DFT results

At the DFT-PBEsol level, HfGeN₂O in Cc, #9 (-0.5% biaxial strain in the (001) plane) shows an energy difference ΔE with respect to the unstrained lattice of 0.502 meV per atom and an average in-plane stress (tensile positive) of -0.820 GPa.
At the WC level, AlB₂ in P6/mmm, #191 (+3% uniaxial strain along [11-20], other dimensions held) shows a DOS within ~0.2 eV of EF of 0.124 states/eV per atom.
At the v2-sregTM level, 4H-ZnS in P63mc shows a calculated bandgap of 2.37 eV. Experimentally, it has a band gap of 3.85 eV (4H).
At the MACE-MPA-0 (machine-learned potential) level, ZrW3CrN5 in R3m shows a V/N of 10.3 Å3/atom.